Calculated properties

We ran HSE06 ΔSCF on a Si atom (bonded to 3 Si at 2.34 to 2.39 Å; 2.1 Å from the defect's centre; 6.7 Å into the Si from the interface) at a Si vacancy (charge -1; spin moment 1 μB; 6.7 Å into the Si from the interface) in a stack of SiO2 on Si(110) (remark: atoms' shifts narrowly missed their lab check; one small model of the interface; the mean of any spin-split line; the frozen core made Si's shifts 12% too large in test molecules; not converged with the cell's size) and found that its core-level Si 2p binding-energy shift (relative to the same atom without the defect) is -1.17 eV.